First-principles data

crystal, space group, case, method, remark, result
ordered Hf2.5Ti0.5MoC2N2, C2, -, r2SCAN, -, "E_mix (ref. Ti3MoC2N2 and Hf3MoC2N2, both Imm2) 13.82 meV atom⁻¹"
(100)-oriented TaRh2Ni surface, I4/mmm, 5.8 Å film, AM05, -, work function Φ 4.26 eV
Ir3ZnGa2, P4/mmm, -, HSE06, doubtful: it includes the strain energy of another functional's geometry, heat of formation -0.55 eV/atom
(10-11)-oriented SrAs2O6 surface, P63/mcm, 3.9 Å film, HSE03, -, conduction band minimum below the vacuum level 3.67 eV
(100)-oriented Na2UO4 surface, Pbam, 11.4 Å film, r2SCAN, -, γ_surf 0.58 J/m²
HfTi3CrC5, R3m, "neutral Hf antisite on the Cr site (Hf_Cr), 40-atom cell, from the pure elements", r2SCAN, "doubtful: a missing or small moment may come from starting with too little spin, or none", defect formation enthalpy ΔHf -2.05 eV
CdGaAsS, R3m, -, PET-MAD-S 1.6 (machine-learned potential), -, V/N 24.0 Å³ per atom
(001)-oriented Na4UO5 surface, I4/m, 6.9 Å film, HISS+SOC, -, ionization potential (IP) 5.11 eV
Lu3Sc3In2O, Fmm2, -, r2SCAN, -, crystallographic density Dx 7.719 g cm⁻³; mean NN distance 2.491 Å; cell length a 9.174 Å; b-axis lattice constant 9.231 Å; c-axis length 9.200 Å; average Sc nearest-neighbor distance 2.224 Å
TiCo2Al3, P4/mmm, -, MACE-MPA-0 (machine-learned potential), without LO-TO splitting, highest Γ-point phonon frequency 364 cm-1
Ti4SiC2, Cmcm, -, r2SCAN, -, calculated bandgap 0.00 eV
CaCu2Zn2, I4/mmm, "Ga dopant on a Zn site (Ga_Zn), 1 in 10", r2SCAN, -, cell length a 4.071 Å; c-axis length 10.42 Å; average of the 4 shortest interatomic distances from the doping site 2.466 Å; change in average atomic volume 0.179 %